Computed values

[DFT-PBEsol] (110)-oriented tetragonal Fr₅HF₄ surface in I4/m, d_slab = 13.7 Å: surface energy γ = 0.2 J m-2
[DFT (r2SCAN)] LiLa2O3H in Immm, (010) surface, 3.7 Å film: surface energy γ = 0.9 J m-2
[DFT-PBEsol] (100)-oriented monoclinic B₅As₃Sb₂ surface in C2, d_slab = 3.9 Å: surface energy γ = 1.6 J m-2
[r²SCAN+rVV10] pyrite-type PbO2 in Pa-3, (001) surface, 5.4 Å film: surface energy γ = 1.3 J m-2
[hybrid DFT (HSE06)] Rb in I4/mmm, (001) surface, 5.3 Å film (remark: doubtful: it includes the strain energy of another functional's geometry): surface energy γ = 0.1 J m-2
[HSEsol] (001)-oriented CrB-type manganese monoboride surface, d_slab = 8.8 Å (remark: doubtful: it includes the strain energy of another functional's geometry): surface energy γ = 2.8 J m-2
[hybrid DFT (HSE06)] (112̄0)-oriented rhombohedral BaPtAl₂ surface in R3m, d_slab = 10.9 Å (remark: doubtful: it includes the strain energy of another functional's geometry): surface energy γ = 0.8 J m-2
[DFT (LDA)] (001)-oriented tetragonal Ti₄VN₄ surface in I4/m, d_slab = 6.3 Å (remark: doubtful: it includes the strain energy of another functional's geometry): surface energy γ = 1.9 J m-2
[MS-PBEl] Hf2RuGe2 in P4/mbm, (100) surface, 9.6 Å film (remark: doubtful: it includes the strain energy of another functional's geometry): surface energy γ = 2.0 J m-2
[HISS] rhombohedral chromium aluminum carbide (Cr₂AlC) in R3m, (112̄0) facet, d_slab = 7.0 Å (remark: doubtful: it includes the strain energy of another functional's geometry): surface energy γ = 0.3 J m-2
[hybrid DFT (HSE06)] (101̄1)-oriented rhombohedral Nb₃N₂ surface in R3̄c, d_slab = 4.3 Å (remark: doubtful: it includes the strain energy of another functional's geometry): surface energy γ = 2.4 J m-2
[WC] (101̄0)-oriented trigonal HfZr₂C₃ surface in P3̄m1, d_slab = 8.5 Å (remark: doubtful: it includes the strain energy of another functional's geometry): surface energy γ = 4.0 J m-2
[hybrid DFT (HSE06)] (010)-oriented monoclinic SrSbO₂Cl surface in P2₁/m, d_slab = 6.2 Å: surface energy γ = 0.4 J m-2
[DFT (r2SCAN)] (110)-oriented tetragonal RhPt₅Pd₄ surface in P4/mmm, d_slab = 7.8 Å: surface energy γ = 2.0 J m-2
[HISS] RbAgH2Br4 in I222, (010) surface, 12.1 Å film (remark: doubtful: it includes the strain energy of another functional's geometry): surface energy γ = 0.0 J m-2
[PET-OMat-S (machine-learned potential)] TiCoSi in P21/m, (010) surface, 7.3 Å film: surface energy γ = 2.5 J m-2